{"compound": "interstitial hydrogen near the interface of SiO₂ with Si₀.₅Ge₀.₅(001) pseudomorphically strained to Si", "system": "4.0 Å into the Si0.5Ge0.5 from interface 2, bonded to 2 Si at charge +1, bonded to 1 Si at charge -1", "method": "HSE06", "remark": "one site in one model; this method missed its lab check", "isotropic 73Ge hyperfine parameter at the most spin-polarized atom in charge state 0 [MHz]": -33.4}